DFT results

1. zinc-blende ZnS(110), with one H2S for each top Zn, a third of them split into SH and H, band of the S-H stretch of weakly hydrogen-bonded SH2 bonded to Zn (the 2nd highest in wavenumber of 3 such; one mode per cell) at the reacting site before the step S-H* + SiMe3(NMe2) → S-SiMe3* + HNMe2, 1.2 nm² cell: r²SCAN+rVV10 harmonic wavenumber 2395 cm-1, harmonic wavenumber with D in place of H 1721 cm-1
2. amorphous In-Zn oxide (In:Zn = 1:2), Zn atom (bonded to 4 O; 3.65 Å from the defect) at interstitial H (charge -1; as a hydroxyl; nearest metals Zn at 2.5 Å, Zn at 2.5 Å, In at 2.7 Å, In at 2.9 Å and Zn at 3.0 Å): LAK on r²SCAN geometries (remark: such values missed their lab check; a learned potential made the glass; it may ionize in a larger cell; metals trap two of the electrons, and in HSE06 such forms are almost never as stable as charge +1; includes a lasting rearrangement of the glass) quadrupole coupling C_Q of ⁶⁷Zn 11.0 MHz
3. monoclinic zirconia (P21/c, monoclinic), manganese at the zirconium position, charge -1, spin 2, about C1 symmetry, nucleus: O with 1 Mn at 1.93 Å and 2 Zr at 2.06 Å, 1.93 Å from the atom with the most spin: HSE06 principal ¹⁷O hyperfine value (smallest in size) -1.47 MHz, principal ¹⁷O hyperfine value (middle in size) -3.08 MHz, principal ¹⁷O hyperfine value (largest in size) 4.22 MHz, core-polarization part of the isotropic ¹⁷O hyperfine coupling -1.06 MHz
4. wurtzite gallium nitride, defect pair of sulfur at the nitrogen position and iron at the gallium position, charge +1, spin 5/2, about C3v symmetry, nucleus: Fe with 3 N at 1.93 Å and 1 S at 2.29 Å, part of the defect and with the most spin: DD-PBE0 on HSE06 geometries net spin on the atom (in its Voronoi cell) 4.001 electrons
5. amorphous HfO2 surface at a coverage of 6.7 OH per nm², surface O atom (bonded to 2 H and Hf; donating an H bond to Cl, donating an H bond to O; 2.8 Å below the adsorbate-free surface's top heavy atom) beside reacted WCl6 (split into Cl5W (on Hf and O) and Cl (on Hf)), coverage 0.84 per nm²: HSE06 ΔSCF on r²SCAN+rVV10 geometries (remark: its lab check passed, but had no case like this; one small patch, and a learned potential made the glass; other products may be lower) core-level O 1s binding energy (from the vacuum level of the adsorbate-free surface, calibrated to one measured line) 537.63 eV, core-level O 1s binding-energy shift (relative to the substrate's own line) 3.28 eV
6. hydroxylated wurtzite ZnO(0001), with 5.6 bridging OH per nm², surface Zn atom (bonded to 3 O, and to N of the adsorbate; 1.1 Å below the adsorbate-free surface's top heavy atom) beside the adsorbed product of the step O-H* + Sn(iPr)(NMe2)3 → O-Sn(iPr)(NMe2)2* + HNMe2, coverage 0.92 per nm²: r²SCAN ΔSCF on r²SCAN+rVV10 geometries (remark: its lab check passed, but had no case like this; the slab has an unscreened polarization field; the slab's own field lowers the top's lines by roughly 0.2 eV against the substrate's; the product may have lower forms) core-level Zn 2p3/2 binding-energy shift (relative to the substrate's own line) 0.09 eV, initial-state part of the Zn 2p3/2 shift (relative to the substrate's own line) 0.03 eV
7. a single Zr adatom at a B step (with a triangular microfacet) of Hf(0001): RPBE (remark: the same calculation in r2SCAN+rVV10 missed its lab check on barriers; the program warned about an electronic state) barrier for descending the step by a hop, from its upper edge 1.355 eV, barrier for descending the step by exchange, from its upper edge 0.104 eV
8. sinoite (disilicon dinitride oxide), defect pair of phosphorus at the silicon position and fluorine at the oxygen position, charge -1, spin 1/2, about C1 symmetry, nucleus: Si with 1 O at 1.64 Å and 3 N at 1.66 to 1.76 Å, 3.42 Å from the atom with the most spin, mean of 2 alike: PBEsol on HSE06 geometries (remark: this charge is never the stable one; the isotropic part lacks core polarization) isotropic ²⁹Si hyperfine coupling a -32.9 MHz, axial ²⁹Si hyperfine coupling b (A∥ = a + 2b) -2.91 MHz
9. amorphous phase of In-Ga-Zn-O with 3:1:1 cation stoichiometry, Zn atom (bonded to 4 O; 2.37 Å from the defect) at interstitial H (charge +1; as a hydroxyl; nearest metals Zn at 2.4 Å, Zn at 2.4 Å, In at 2.7 Å, In at 2.9 Å and Ga at 3.0 Å): HSE06 on r²SCAN geometries (remark: such values missed their lab check; a learned potential made the glass) quadrupole coupling C_Q of ⁶⁷Zn 7.2 MHz
10. wurtzite aluminum nitride, defect pair of calcium at the aluminum position and carbon at the nitrogen position, charge +1, spin 1/2, about Cs symmetry, nucleus: Al with 4 N at 1.86 to 1.94 Å, 1.94 Å from the atom with the most spin: HSE06 (remark: this charge is never the stable one; the isotropic part lacks core polarization) isotropic ²⁷Al hyperfine coupling a -22.1 MHz, axial ²⁷Al hyperfine coupling b (A∥ = a + 2b) 0.94 MHz
11. one Cs atom on free-standing monolayer 1H-WSe2 with two neighbouring Se vacancies in the upper face: r²SCAN+rVV10 (remark: not checked against measurements) barrier to pass through the sheet from where it lands (from above) 10.09 eV, barrier to pass through the sheet from where it lands (from below) 9.61 eV
12. Si(100)-(2×1):H with one H bonded to each Si of every dimer, band of the rock of CH3 bonded to C (mixed with the Hf-N stretch of N bonded to two C and Hf; rock of CH2 bonded to C and N; the lower in wavenumber of 2 such; one mode per cell) at the reacting site after the step Si-H* + Hf(NEt2)4 → Si-Hf(NEt2)3* + HNEt2, 1.2 nm² cell: PBEsol (remark: not checked against measurements; the product may have lower forms; rough, from few k-points) infrared intensity (per cell, summed over both in-plane directions) 35 km/mol
13. quartz (silica) (P3221, trigonal), defect pair of germanium at the silicon position and carbon at the oxygen position, in its lowest form at each charge: r²SCAN (remark: not checked against measurements) lowest principal value of the elastic dipole (positive if it expands the crystal) (charge -2, Fermi level at the valence band top) -2.1 eV, middle principal value of the elastic dipole (positive if it expands the crystal) (charge -2, Fermi level at the valence band top) 2.5 eV, highest principal value of the elastic dipole (positive if it expands the crystal) (charge -2, Fermi level at the valence band top) 7.0 eV
14. unmodified tantalum (110), ordered monolayer of the carboxylic acid C3H6O2 (R-COOH → RCOO* + ½ H2, R = ethyl), 3.72 molecules per nm², 2 per cell: optB88-vdW on rev-vdW-DF2 geometries (remark: this kind of calculation missed its lab check; such changes were mostly too negative; noisy by about 0.05 eV; a carboxylate has bent over, and binds through its carbon too) change in work function on coating -1.32 eV
15. Mo substituting for Si at the (131) twin boundary in C54 TiSi2, substituting for Si 1.4 Å from the boundary plane, one solute atom per 0.73 nm², with a the shortest axis and c the longest: r²SCAN (remark: not checked against measurements) segregation energy from a substitutional site in bulk TiSi2 (negative if bound) -0.62 eV
16. clean (0001) surface of β-Si3N4, Si atom (bonded to 4 O, and to N of the surface) of intact adsorbed Si(OEt)4, coverage 0.67 per nm²: r²SCAN ΔSCF on r²SCAN+rVV10 geometries (remark: not checked against measurements; the surface is metastable, as it has a lower form; partly dissociated, with a bond stretched by over 18%) core-level Si 2p3/2 binding-energy shift (relative to Si bonded to 4 O in gaseous Si(OEt)4) 1.13 eV, initial-state part of the Si 2p3/2 shift (relative to Si bonded to 4 O in gaseous Si(OEt)4) 2.50 eV, final-state (screening) part of the Si 2p3/2 shift (relative to Si bonded to 4 O in gaseous Si(OEt)4) -1.37 eV